Computed values

## Co3Ni4RuSi4 [P-1, triclinic]
r2SCAN meta-GGA results
E_f: -0.41 eV/atom

## CoCu3Ti4 [Pmm2, orthorhombic]
DFT (PBEsol) results
E_f: -0.12 eV/atom

## WSe3 [P4/mbm]
DFT (PBEsol) results
mass density: 4.953 g/cc
mean nearest-neighbor separation: 2.295 Å
lattice constant a: 11.98 Å
c lattice constant: 3.931 Å
average distance from the Se site to its first coordination shell: 2.840 Å

## AsPd5Sc [P4/mmm, tetragonal]
r2SCAN+rVV10 results
calculated band gap: 0.00 eV